DFT results

AlH(CH3)2_ads → Al(CH3)2_ads + H_ads on aluminum-terminated Ni2Al3(10-11)
functional: harmonic transition-state theory on rev-vdW-DF2
remark: this method missed its lab check on barriers
base-10 logarithm of the forward reaction rate constant in s⁻¹ at 200 °C: 6.3
base-10 logarithm of the forward reaction rate constant in s⁻¹ at 300 °C: 7.3
base-10 logarithm of the forward reaction rate constant in s⁻¹ at 400 °C: 8.0
log10 of the reverse reaction rate per site in s⁻¹ at unit coverages and 300 °C: 8.0
log10 of the reactive sticking probability at 300 °C: 0.0

the reaction Rh(CH3)(CO)2* + H* → Rh(CO)2* + CH4* on Rh(100)
functional: harmonic transition-state theory on RPBE//rev-vdW-DF2
remark: the saddle is only one stage's, and another may be higher; DFT didn't follow the whole path
base-10 logarithm of the per-site forward rate constant in s⁻¹ at 200 °C and unit coverages: 9.4
base-10 logarithm of the per-site forward rate constant in s⁻¹ at 300 °C and unit coverages: 10.1
base-10 logarithm of the per-site forward rate constant in s⁻¹ at 400 °C and unit coverages: 10.5
log10 of the reverse reaction rate per site in s⁻¹ at unit coverages and 300 °C: 3.5

surface reaction NH3(ads) + F(ads) → NH2(ads) + HF(ads) on Ru(0001) bearing 11.8 preadsorbed F per nm², surface cell area 1.02 nm²
functional: harmonic transition-state theory on rev-vdW-DF2
remark: this method missed its lab check on clean surfaces' barriers
base-10 logarithm of the per-site forward rate constant in s⁻¹ at 200 °C and unit coverages: -3.4
base-10 logarithm of the per-site forward rate constant in s⁻¹ at 300 °C and unit coverages: -0.6
base-10 logarithm of the per-site forward rate constant in s⁻¹ at 400 °C and unit coverages: 1.4

the reaction H2O* → OH* + H* on Mo(321) precovered with 10.8 F per nm², 1.11 nm² cell
functional: harmonic transition-state theory on rev-vdW-DF2
remark: this method missed its lab check on clean surfaces' barriers; the barrier may be too high, as the path starts above the reactants' lowest state; the layer rearranges into a higher form than its reference, and a lower one may exist
base-10 logarithm of the forward reaction rate constant in s⁻¹ at 200 °C: 5.9
base-10 logarithm of the forward reaction rate constant in s⁻¹ at 300 °C: 6.9
base-10 logarithm of the forward reaction rate constant in s⁻¹ at 400 °C: 7.7
log10 of the reverse reaction rate per site in s⁻¹ at unit coverages and 300 °C: 0.3
log10 of the reactive sticking probability at 300 °C, assuming no blocking by the layer: -4.9